Formula & Symmetry & Case & Method & Remark & Result \\
\hline
tungsten silicide WSi₂ & I4/mmm, no. 139 & V_W–S complex, S next to 5 Si & DFT (r2SCAN) & - & net Bader charge of sulfur -1.56 e; Bader atomic volume of sulfur 17.0 Å^3 \\
tantalum nitride TaN & P-6m2, no. 187 & (10-10) cleavage through a layer of substitutional S on N sites, WC-type structure, 2.95 S per nm² or 1 per 4 primitive cells of the plane, neutral cell, cut between atomic planes 1.70 Å apart, with N outermost on one side and Ta on the other, with S on the relaxed surface after cleaving, on the side cut with N outermost & DFT (r2SCAN) & r2SCAN probably overstates the clean faces' magnetism & net Bader charge of sulfur -1.03 e; shortest sulfur-tantalum distance 2.528 Å; height h_S above the highest host surface atom 0.77 Å \\
Ru-Al compound Ru₂Al₃ & I4/mmm, no. 139 & interstitial sulfur diffusion, at the highest saddle for diffusion within the (001) plane, S next to 3 Al and 2 Ru, host Al displaced off the lattice sites & DFT (r2SCAN) & - & net Bader charge of sulfur -1.19 e; Bader atomic volume of sulfur 15.2 Å^3 \\
Si(100)-(2×1) slab with one NH₂ at the same end of every dimer in a row and one H at the opposite end & - & S atom (in F4S, which has no bond to the surface; bonded to 4 F) of reacted SF6 (split into F4S (with no bond to the surface) and 2 × F (on Si)), coverage 0.85 per nm² & r²SCAN on r²SCAN+rVV10 geometries & other products may be lower; less sure, as electrons probably drifted into a level that the hole pulls down; a charge-transfer final state, so the main line may lie higher & Bader charge on core-ionised S, counting the hole's positive charge 2.08 e; adsorbate Bader electron gain in the core-hole state (overstates charge transfer) 0.45 \\